DFT results

chalcopyrite AgInS2 (I-42d), V on In's site
functional: the study of a defect (r2SCAN, against HSE06's band edges)
ΔE_f of the defect at midgap under optimal growth conditions for its formation: 0.52 eV

NpRh2Cu (P4/mmm)
functional: r2SCAN
ρ: 13.22 g/cm³
decomposition energy ΔE_d (compound minus competing phases): -29 meV/atom
cohesive energy: 5.28 eV atom⁻¹
DOS at the Fermi level: 0.55 per eV per atom

orthorhombic GeK₂O₄Zn (Pca2₁, orthorhombic)
functional: r2SCAN
ε_STH − ε_VBM: 1.40 eV
self-trapping energy E_ST of a hole: 0.61 eV

chalcopyrite CdGeP2 (I-42d)
functional: the study of doping limits (r2SCAN, against HSE06's band edges)
upper limit of the Fermi level under n-type doping, measured down from the CBM: 0.01 eV
Fermi-level limit for hole doping, measured upward from the top of the valence band: -0.07 eV
lower of the two doping limits, each measured into the gap from its band edge: -0.07 eV

orthorhombic Rb₂Se₄SnZn (Fddd, orthorhombic)
functional: r2SCAN
calculated energy gap: 2.23 eV

Sc3Rh4Zn (R-3m), (0001) surface
functional: r2SCAN
WF: 4.23 eV

rhombohedral LuNaS₂ (R3̄m, rhombohedral)
functional: r2SCAN+rVV10
calculated energy gap: 2.60 eV

triclinic Br₂₄Cl₁₂Cs₁₂GaPb₁₁ (P1, triclinic)
functional: r2SCAN
formation energy per atom: -1.56 eV atom⁻¹

Y3Zr2N4 (P-3m1)
functional: r2SCAN+D4
volume: 15.1 Å³ per atom

tetragonal AlNi₃Pt₄ (I4/mmm, tetragonal)
functional: r2SCAN
bulk modulus B_0: 222 GPa

monoclinic I₈Mo₃ (P2₁/c, monoclinic)
functional: r2SCAN+rVV10
bulk modulus B_0: 14 GPa

cubic AlCo₂Sn (Fm3̄m, cubic), (331) face
functional: r2SCAN
WF: 4.44 eV

monoclinic Hf₅N₅Zr (C2/m, monoclinic), interstitial Cl
functional: r2SCAN
remark: with one N atom pushed out of its site, with the framework broken
Cl binding energy (one added atom): -1.20 eV

monoclinic In₇N₈Y (Cm, monoclinic)
functional: r2SCAN
shear modulus G: 50 GPa
modulus of elasticity: 134 GPa

Hf2Al4C5 (R-3m), interstitial Ne
functional: r2SCAN
Ne binding energy (one added atom): -4.33 eV
ΔV on adding one Ne atom: 8.8 Å^3
difference in total cell magnetic moment (with minus without one interstitial Ne atom): 0.00 μB

KZnP (P63/mmc)
functional: DD-r2SCANH with spin-orbit coupling
DD-r²SCANH E_g(min. direct) − E_g(fundamental): 0.00 eV

Ga2AlN3 (Cmc21), neutral Ga vacancy
functional: r2SCAN
M_tot(with vacancy) − M_tot(pristine): 3 μB

tetragonal In₂SbSe (P4/mmm, tetragonal)
functional: r2SCAN+rVV10
bulk modulus B_0: 62 GPa

MgAl2Te4 (I-4), (100) surface
functional: r2SCAN
valence band maximum below the vacuum level: 5.63 eV

monoclinic BiTl (P2₁/m, monoclinic), (011) face
functional: RPBE
surface formation energy: 0.09 J/m2

SiSe (Pnma)
functional: G₀W₀@r2SCAN (with r2SCAN's spin-orbit coupling added)
calculated lowest direct G₀W₀ quasiparticle gap including SOC: 0.84 eV
calculated E_g,dir − E_g (G0W0+SOC): 0.27 eV

orthorhombic Al₉Ho₂Pd₃ (Cmcm, orthorhombic)
functional: r2SCAN
remark: 4f moments left out
net magnetization: 0.00 μB per atom

cubic LiPt₇ (Fm3̄m, cubic)
functional: PBEsol
net magnetization: 0.00 μB per atom

cuprite Cu₂O, neutral vacancy on the O sublattice
functional: r2SCAN with the RPA's correction
RPA-corrected oxygen vacancy formation energy: 2.49 eV